crystal, case, method, remark, result
amorphous Si3N4 with 4.3 NH2 and 4.3 NH per nm² versus amorphous SiO2 with 4.1 OH per nm², "initial uptake of tricarbonyl(trimethylenemethane)ruthenium after the inhibitor (dimethylamino)trimethylsilane (100 Pa; a layer with a one-molecule gap in each cell wherever it stays), precursor at 10 Pa", transition-state theory on ωB97M-V//r2SCAN+rVV10 (no better than guessing on published processes), "r2SCAN+rVV10 missed its lab check on sticking probabilities; first steps on ideal surfaces, not a film's selectivity; one patch of a glass that a learned potential made; the limits are for a further step that takes 1 s or no time; the reference surface relaxed to a lower form; the slab has a lower form; this approach missed its lab check on selectivity; uptake on SiO2 is rough", lower limit of log10 of the uptake rate on Si3N4 over that on SiO2 at 150 °C 4.3; lower limit of log10 of the uptake rate on Si3N4 over that on SiO2 at 250 °C 3.0; log10(r_Si3N4/r_SiO2) upper bound (150 °C) 5.6; log10(r_Si3N4/r_SiO2) upper bound (250 °C) 5.7
gaseous ZrCl4(NH3)⁻, "doublet, anion of: amminetetrachlorozirconium", ωB97X-D3(BJ), -, Zr Hirshfeld charge 0.31 e; lowest Cl Hirshfeld atomic charge -0.38 e; highest Hirshfeld charge on any Cl atom -0.37 e; Hirshfeld partial charge of the ammonia ligand 0.14 e; integrated spin density on the Zr atom (Hirshfeld partitioning) 0.81; minimum stockholder (Hirshfeld) spin population at an individual Cl atom 0.04
bixbyite yttrium oxide, "O vacancy defect, charge +1, spin 1/2, about C1 symmetry, nucleus: Y with 5 O at 2.17 to 2.27 Å, 4.23 Å from the atom with the most spin", DFT-HSE06, "hardly checked against measurements for such a metal; the orbital term is left out, and may be large; the isotropic part lacks core polarization", isotropic HFCC of ⁸⁹Y -42.5 MHz; ⁸⁹Y dipolar hyperfine coupling constant T (A∥ = A_iso + 2T) -5.32 MHz
gas-phase dissociation V(NMe2)2 → V(NMe2) + NMe2, -, ωB97M-V//ωB97X-D3(BJ), not checked against measurements, D_0 3.16 eV